DFT results

- PdPtFeMn [Imm2]: r2SCAN average volume per atom 14.4 A^3/atom
- Lu2SbO2 [I4/mmm]: MACE-MPA-0 (machine-learned potential) average volume per atom 18.4 A^3/atom
- Pb2HfMgO6 [F-43m]: r2SCAN+rVV10 average volume per atom 14.1 A^3/atom
- Pd2AlSn [P21/c], -2.4% uniaxial strain along [001]: HSE06 average volume per atom 17.2 A^3/atom